Simulation summary

According to DFT-PBEsol, MnFePt6 (P4/mmm, #123) (+0.8% (100) biaxial strain) has an average DOS within approximately ±0.2 eV of the Fermi level of 0.846 states/eV per atom, a spin polarization near EF of 0.11 %, a largest on-site spin moment of 3.750 μ_B, an elastic strain energy of 1.785 meV atom⁻¹ and an avg. in-plane stress (+ = tension) of 2.466 GPa.
At the LAK level, Ag2In (Cm, #8) (+2.4% (001) biaxial strain) shows an average DOS within approximately ±0.2 eV of the Fermi level of 0.227 states/eV per atom.
At the DFT (LDA) level, L12 TiAl3 (Pm-3m) shows an average DOS within approximately ±0.2 eV of the Fermi level of 0.586 states/eV per atom.
According to DFT (LDA), Sn2Al (I4/mmm, #139) has an average DOS within approximately ±0.2 eV of the Fermi level of 0.526 states/eV per atom.
At the DFT-PBEsol level, BaCaNb2O6 (Amm2, #38) shows an average DOS within approximately ±0.2 eV of the Fermi level of 0.255 states/eV per atom.
At the DFT-PBE level, Sn3SSe5 (P3m1, #156) (lattice parameters set to Pt3SSe5 values) shows an average DOS within approximately ±0.2 eV of the Fermi level of 0.233 states/eV per atom.
At the DFT-PBE level, ScTaO2 (Pnnm, #58) (+1% (100) biaxial strain) shows an average DOS within approximately ±0.2 eV of the Fermi level of 0.300 states/eV per atom.
According to PW91, Ag (Fm-3m) (at 3 GPa) has an average DOS within approximately ±0.2 eV of the Fermi level of 0.253 states/eV per atom and an average vF of 14.61 10⁵ m/s.
According to GFN1-xTB (tight binding), SiGe (Iba2, #45) (+3.6% biaxial strain in (001), no Poisson relaxation) has an average DOS within approximately ±0.2 eV of the Fermi level of 0.058 states/eV per atom, an elastic strain energy of 23.59 meV atom⁻¹ and an avg. in-plane stress (+ = tension) of 4.134 GPa.
At the PBE+D3(BJ) level, PdNb2S3Se3 (Cm) (+0.8% uniaxial strain along [010]) shows an average DOS within approximately ±0.2 eV of the Fermi level of 0.170 states/eV per atom, an elastic strain energy of 0.503 meV atom⁻¹ and a uniaxial stress (tension positive) of 1.262 GPa.
At the DFT (LDA) level, ZrTiPd2Si4 (Pm, #6) (+2% (100) biaxial strain) shows an average DOS within approximately ±0.2 eV of the Fermi level of 0.318 states/eV per atom.
At the DFT (LDA) level, HfNbN2 (P-6m2, #187) shows an average DOS within approximately ±0.2 eV of the Fermi level of 0.333 states/eV per atom and an average vF of 4.755 10⁵ m/s.